According to RPBE ΔSCF on r²SCAN+rVV10 geometries, a surface Ru atom (bonded to 9 Ru, and to F of the adsorbate; 1.2 Å below the adsorbate-free surface's top heavy atom) beside adsorbed atomic F on Ru(0001), with a quarter layer of O in hcp hollows (2×2) (coverage 0.99 per nm²) (remark: its lab check passed, but had no case like this) has a Ru 3d5/2 core-level binding energy relative to E_F (calibrated against one experimental peak) of 280.04 eV and a Ru 3d5/2 relative binding energy (substrate line set to zero) of 0.04 eV.